Computed values

Q: What does Boltzmann equation in r²SCAN give for Ca2Pb3Si3O11 (P-6) (temperature: 300)?
A: The mean κ_lat at T = 300 K obtained by solving the phonon Boltzmann equation with r2SCAN force constants is 0.69 W/(m K), the minimum principal component of κph(300 K) from the BTE at the r²SCAN level is 0.61 W/(m K), the ratio of κL in the most conductive direction to that in the least conductive at 300 K (Boltzmann transport, r²SCAN) is 1.37, the mean phonon Γ/ω (r2SCAN, 300 K) is 6.8 % and the relative coherence contribution to the lattice thermal conductivity at 300 K (BTE, r2SCAN) is 67.29 %.

Q: What does Boltzmann equation in r²SCAN give for MnCoNaGeO6 (P312, #149) (temperature: 300) (remark: without scattering by spins)?
A: The mean κ_lat at T = 300 K obtained by solving the phonon Boltzmann equation with r2SCAN force constants is 13.53 W/(m K), the r2SCAN phonon thermal conductivity κph in the direction of poorest heat conduction at 300 K is 1.41 W/(m K) and the κL,max/κL,min (r2SCAN, 300 K) is 13.9.

Task: estimate the Boltzmann equation in r²SCAN result for calcium nitride (Pbca, #61) (temperature: 300).
Answer: mean κ_lat at T = 300 K obtained by solving the phonon Boltzmann equation with r2SCAN force constants 4.47 W/(m K), minimum principal component of κph(300 K) from the BTE at the r²SCAN level 4.16 W/(m K), ratio of κL in the most conductive direction to that in the least conductive at 300 K (Boltzmann transport, r²SCAN) 1.18, mean phonon Γ/ω (r2SCAN, 300 K) 2.3 % and relative coherence contribution to the lattice thermal conductivity at 300 K (r2SCAN) 15 %

Task: estimate the Boltzmann equation in r²SCAN+rVV10 result for SnPbGeTe3 (Cm, #8) (temperature: 300).
Answer: mean κ_lat at T = 300 K obtained by solving the phonon Boltzmann equation with r2SCAN force constants 1.00 W/(m K), minimum principal component of κph(300 K) from the BTE at the r²SCAN level 0.81 W/(m K), ratio of κL in the most conductive direction to that in the least conductive at 300 K (Boltzmann transport, r²SCAN) 1.45, mean relative phonon linewidth at 300 K (BTE, r2SCAN) 4.20 % and relative coherence contribution to the lattice thermal conductivity at 300 K (BTE, r2SCAN) 16.07 %

Q: What does Boltzmann equation in r²SCAN+D4 give for WSeS (P-6m2) (temperature: 300)?
A: The mean κ_lat at T = 300 K obtained by solving the phonon Boltzmann equation with r2SCAN force constants is 73.50 W/(m K), the minimum principal component of κph(300 K) from the BTE at the r²SCAN level is 1.15 W/(m K), the lattice thermal conductivity anisotropy κ_max/κ_min at 300 K (dispersion-corrected r2SCAN) is 95.1, the mean fractional phonon linewidth ⟨Γ/ω⟩ at T = 300 K from vdW-corrected r²SCAN is 0.2 % and the relative coherence contribution to the lattice thermal conductivity at 300 K (BTE, r2SCAN) is 0.00 %.

Q: What does Boltzmann equation in r²SCAN give for BeTa2SiO8 (I-4m2) (temperature: 300)?
A: The mean κ_lat at T = 300 K obtained by solving the phonon Boltzmann equation with r2SCAN force constants is 13.83 W/(m K), the minimum principal component of κph(300 K) from the BTE at the r²SCAN level is 12.74 W/(m K), the ratio of κL in the most conductive direction to that in the least conductive at 300 K (Boltzmann transport, r²SCAN) is 1.13, the mean relative phonon linewidth at 300 K (BTE, r2SCAN) is 1.40 % and the relative coherence contribution to the lattice thermal conductivity at 300 K (BTE, r2SCAN) is 3.07 %.

Task: estimate the Boltzmann equation in r²SCAN result for TlIn3S3 (Pnnm) (temperature: 300).
Answer: mean κ_lat at T = 300 K obtained by solving the phonon Boltzmann equation with r2SCAN force constants 1.01 W/(m K), minimum principal component of κph(300 K) from the BTE at the r²SCAN level 0.55 W/(m K), ratio of κL in the most conductive direction to that in the least conductive at 300 K (Boltzmann transport, r²SCAN) 3.03, mean relative phonon linewidth at 300 K (BTE, r2SCAN) 2.62 % and relative coherence contribution to the lattice thermal conductivity at 300 K (BTE, r2SCAN) 11.24 %

Task: estimate the Boltzmann equation in r²SCAN result for La2O2Te (P-3m1) (temperature: 300).
Answer: mean κ_lat at T = 300 K obtained by solving the phonon Boltzmann equation with r2SCAN force constants 8.02 W/(m K), r2SCAN phonon thermal conductivity κph in the direction of poorest heat conduction at 300 K 7.60 W/(m K), ratio of κL in the most conductive direction to that in the least conductive at 300 K (Boltzmann transport, r²SCAN) 1.17, mean relative phonon linewidth at 300 K (BTE, r2SCAN) 2.20 % and relative coherence contribution to the lattice thermal conductivity at 300 K (BTE, r2SCAN) 2.00 %

Task: estimate the Boltzmann equation in r²SCAN+rVV10 result for In2Se3 (R3m) (temperature: 300).
Answer: mean κ_lat at T = 300 K obtained by solving the phonon Boltzmann equation with r2SCAN force constants 3.36 W/(m K), minimum principal component of κph(300 K) from the BTE at the r²SCAN level 0.95 W/(m K), ratio of κL in the most conductive direction to that in the least conductive at 300 K (Boltzmann transport, r²SCAN) 4.79, mean relative phonon linewidth at 300 K (BTE, r2SCAN) 2.13 % and relative coherence contribution to the lattice thermal conductivity at 300 K (BTE, r2SCAN) 1.98 %
In the lab, In2Se3 (α) shows a thermal conductivity of 1.05 W/(m K) (300 K).

Task: estimate the Boltzmann equation in r²SCAN result for Cs3SrBiZrTe3 (P21/c) (temperature: 300).
Answer: mean κ_lat at T = 300 K obtained by solving the phonon Boltzmann equation with r2SCAN force constants 0.19 W/(m K), minimum principal component of κph(300 K) from the BTE at the r²SCAN level 0.18 W/(m K), ratio of κL in the most conductive direction to that in the least conductive at 300 K (Boltzmann transport, r²SCAN) 1.13, mean phonon Γ/ω (r2SCAN, 300 K) 4.9 % and relative coherence contribution to the lattice thermal conductivity at 300 K (r2SCAN) 54 %

Q: What does Boltzmann equation in r²SCAN give for sulvanite-type copper vanadium telluride (temperature: 300)?
A: The mean κ_lat at T = 300 K obtained by solving the phonon Boltzmann equation with r2SCAN force constants is 6.43 W/(m K), the minimum principal component of κph(300 K) from the BTE at the r²SCAN level is 6.43 W/(m K), the ratio of κL in the most conductive direction to that in the least conductive at 300 K (Boltzmann transport, r²SCAN) is 1.00, the mean relative phonon linewidth at 300 K (BTE, r2SCAN) is 0.80 % and the relative coherence contribution to the lattice thermal conductivity at 300 K (BTE, r2SCAN) is 0.79 %.

Q: What does Boltzmann equation in r²SCAN give for InKSb4 (Pnma, #62) (temperature: 300)?
A: The mean κ_lat at T = 300 K obtained by solving the phonon Boltzmann equation with r2SCAN force constants is 1.17 W/(m K), the minimum principal component of κph(300 K) from the BTE at the r²SCAN level is 0.52 W/(m K), the ratio of κL in the most conductive direction to that in the least conductive at 300 K (Boltzmann transport, r²SCAN) is 4.72, the mean relative phonon linewidth at 300 K (BTE, r2SCAN) is 1.99 % and the relative coherence contribution to the lattice thermal conductivity at 300 K (BTE, r2SCAN) is 6.73 %.

Q: What does Boltzmann equation in r²SCAN give for ordered Mg0.875Cd0.125O (R-3m, #166) (temperature: 300)?
A: The mean κ_lat at T = 300 K obtained by solving the phonon Boltzmann equation with r2SCAN force constants is 15.91 W/(m K), the r2SCAN phonon thermal conductivity κph in the direction of poorest heat conduction at 300 K is 8.59 W/(m K), the κL,max/κL,min (r2SCAN, 300 K) is 2.3, the mean phonon Γ/ω (r2SCAN, 300 K) is 1.1 % and the relative coherence contribution to the lattice thermal conductivity at 300 K (BTE, r2SCAN) is 5.73 %.

Q: What does Boltzmann equation in r²SCAN give for B3 zinc oxide (temperature: 300, grain: 20)?
A: The mean κ_lat at T = 300 K obtained by solving the phonon Boltzmann equation with r2SCAN force constants is 52.90 W/(m K), the minimum principal component of κph(300 K) from the BTE at the r²SCAN level is 52.90 W/(m K), the ratio of κL in the most conductive direction to that in the least conductive at 300 K (Boltzmann transport, r²SCAN) is 1.00, the mean relative phonon linewidth at 300 K (BTE, r2SCAN) is 0.70 %, the relative coherence contribution to the lattice thermal conductivity at 300 K (BTE, r2SCAN) is 1.00 % and the lattice thermal conductivity κL at 300 K with 20 nm grains (r2SCAN) is 11.8 W/(m K).
In the lab, ZnO (hexagonal, P63mc) shows a thermal conductivity of 54 W/(m K) (300 K, mean over crystal axes).

Task: estimate the Boltzmann equation in r²SCAN+rVV10 result for ScBiS3 (R3m, #160) (temperature: 300).
Answer: mean κ_lat at T = 300 K obtained by solving the phonon Boltzmann equation with r2SCAN force constants 4.14 W/(m K), minimum over directions of the lattice thermal conductivity (LTC) at 300 K using r²SCAN with a dispersion correction 1.69 W/(m K), ratio of κL in the most conductive direction to that in the least conductive at 300 K (Boltzmann transport, r²SCAN) 3.18, mean fractional phonon linewidth ⟨Γ/ω⟩ at T = 300 K from vdW-corrected r²SCAN 2.2 % and relative coherence contribution to the lattice thermal conductivity at 300 K (BTE, r2SCAN) 3.00 %

Task: estimate the Boltzmann equation in r²SCAN+rVV10 result for HfSeS2 (P2_1/m, #11) (temperature: 300).
Answer: mean κ_lat at T = 300 K obtained by solving the phonon Boltzmann equation with r2SCAN force constants 10.16 W/(m K), minimum over directions of the lattice thermal conductivity (LTC) at 300 K using r²SCAN with a dispersion correction 1.49 W/(m K), ratio of κL in the most conductive direction to that in the least conductive at 300 K (Boltzmann transport, r²SCAN) 13.80, mean fractional phonon linewidth ⟨Γ/ω⟩ at T = 300 K from vdW-corrected r²SCAN 1.0 % and relative coherence contribution to the lattice thermal conductivity at 300 K (BTE, r2SCAN) 0.80 %

Q: What does Boltzmann equation in r²SCAN give for ScYTe2Se2 (P-1, #2) (temperature: 300)?
A: The mean κ_lat at T = 300 K obtained by solving the phonon Boltzmann equation with r2SCAN force constants is 1.30 W/(m K), the minimum principal component of κph(300 K) from the BTE at the r²SCAN level is 0.91 W/(m K), the ratio of κL in the most conductive direction to that in the least conductive at 300 K (Boltzmann transport, r²SCAN) is 1.72, the mean relative phonon linewidth at 300 K (BTE, r2SCAN) is 3.09 % and the relative coherence contribution to the lattice thermal conductivity at 300 K (BTE, r2SCAN) is 13.84 %.

Task: estimate the Boltzmann equation in r²SCAN+rVV10 result for YGeTe3 (Cmc2_1, #36) (temperature: 300).
Answer: mean κ_lat at T = 300 K obtained by solving the phonon Boltzmann equation with r2SCAN force constants 2.87 W/(m K), minimum principal component of κph(300 K) from the BTE at the r²SCAN level 0.95 W/(m K), ratio of κL in the most conductive direction to that in the least conductive at 300 K (Boltzmann transport, r²SCAN) 4.10, mean relative phonon linewidth at 300 K (BTE, r2SCAN) 1.10 % and relative coherence contribution to the lattice thermal conductivity at 300 K (BTE, r2SCAN) 2.63 %

Task: estimate the Boltzmann equation in r²SCAN+rVV10 result for Sn2PbTe3 (Cmc2_1, #36) (temperature: 300).
Answer: mean κ_lat at T = 300 K obtained by solving the phonon Boltzmann equation with r2SCAN force constants 0.80 W/(m K), minimum principal component of κph(300 K) from the BTE at the r²SCAN level 0.50 W/(m K), ratio of κL in the most conductive direction to that in the least conductive at 300 K (Boltzmann transport, r²SCAN) 1.98, mean relative phonon linewidth at 300 K (BTE, r2SCAN) 3.14 % and relative coherence contribution to the lattice thermal conductivity at 300 K (BTE, r2SCAN) 17.44 %

Task: estimate the Boltzmann equation in r²SCAN result for BiTa3S6 (P6322) (temperature: 300) (remark: without scattering by electrons).
Answer: mean κ_lat at T = 300 K obtained by solving the phonon Boltzmann equation with r2SCAN force constants 8.00 W/(m K), r2SCAN phonon thermal conductivity κph in the direction of poorest heat conduction at 300 K 2.45 W/(m K) and κL,max/κL,min (r2SCAN, 300 K) 4.4

Q: What does Boltzmann equation in r²SCAN+rVV10 give for BiGeTe3 (P-31m, #162) (temperature: 300)?
A: The mean κ_lat at T = 300 K obtained by solving the phonon Boltzmann equation with r2SCAN force constants is 2.21 W/(m K), the minimum principal component of κph(300 K) from the BTE at the r²SCAN level is 0.93 W/(m K), the ratio of κL in the most conductive direction to that in the least conductive at 300 K (Boltzmann transport, r²SCAN) is 3.07, the mean relative phonon linewidth at 300 K (BTE, r2SCAN) is 1.47 % and the relative coherence contribution to the lattice thermal conductivity at 300 K (BTE, r2SCAN) is 3.97 %.

Q: What does Boltzmann equation in r²SCAN+rVV10 give for TlSe-type thallium indium ditelluride (temperature: 300)?
A: The mean κ_lat at T = 300 K obtained by solving the phonon Boltzmann equation with r2SCAN force constants is 0.54 W/(m K), the minimum principal component of κph(300 K) from the BTE at the r²SCAN level is 0.31 W/(m K), the ratio of κL in the most conductive direction to that in the least conductive at 300 K (Boltzmann transport, r²SCAN) is 3.25, the mean relative phonon linewidth at 300 K (BTE, r2SCAN) is 6.00 % and the relative coherence contribution to the lattice thermal conductivity at 300 K (BTE, r2SCAN) is 11.41 %.
In the lab, TlInTe2 (I4/mcm) shows a thermal conductivity of 0.5 W/(m K) (TlSe type).

Task: estimate the Boltzmann equation in r²SCAN result for InAgTeSe (I2_12_12_1, #24) (temperature: 300).
Answer: mean κ_lat at T = 300 K obtained by solving the phonon Boltzmann equation with r2SCAN force constants 0.93 W/(m K), minimum principal component of κph(300 K) from the BTE at the r²SCAN level 0.92 W/(m K), ratio of κL in the most conductive direction to that in the least conductive at 300 K (Boltzmann transport, r²SCAN) 1.03, mean relative phonon linewidth at 300 K (BTE, r2SCAN) 6.40 % and relative coherence contribution to the lattice thermal conductivity at 300 K (BTE, r2SCAN) 10.22 %

Q: What does Boltzmann equation in r²SCAN+rVV10 give for Ga2InS3 (Pnnm, #58) (temperature: 300)?
A: The mean κ_lat at T = 300 K obtained by solving the phonon Boltzmann equation with r2SCAN force constants is 6.98 W/(m K), the minimum over directions of the lattice thermal conductivity (LTC) at 300 K using r²SCAN with a dispersion correction is 2.65 W/(m K), the lattice thermal conductivity anisotropy κ_max/κ_min at 300 K (dispersion-corrected r2SCAN) is 5.5, the mean fractional phonon linewidth ⟨Γ/ω⟩ at T = 300 K from vdW-corrected r²SCAN is 0.8 % and the relative coherence contribution to the lattice thermal conductivity at 300 K (BTE, r2SCAN) is 2.00 %.